[hybrid DFT (HSE06)] CsAu2F3 in Immm, No. 71, on the lattice of CsAg2F3 (remark: doubtful): computed Eg (direct) = 1.380 eV
[hybrid DFT (HSE06)] Al3B2As5 in Imm2, No. 44, -3% biaxial strain in the (100) plane: computed Eg (direct) = 1.327 eV, strain energy = 25.60 meV per atom, mean in-plane stress σ∥ (positive = tensile) = -7.457 GPa
[hybrid DFT (HSE06)] Cd2Sc3InO8 in R-3m, No. 166: computed Eg (direct) = 4.102 eV
[M06-SX] LuZnNO in P4/mmm: computed Eg (direct) = 1.590 eV
[hybrid DFT (HSE06)] K2ScSbTe3S in Pm, +2.4% uniaxial strain along [001], other dimensions held: computed Eg (direct) = 1.996 eV
[hybrid DFT (HSE06)] BaCaMgTe3 in Cmcm, No. 63, -3% biaxial strain in the (100) plane: computed Eg (direct) = 2.162 eV
[hybrid DFT (HSE06)] CsLiSnBr4Cl2 in C2: computed Eg (direct) = 3.420 eV
[EV93] SrCaMgP2 in Cmc21, No. 36: computed Eg (direct) = 1.655 eV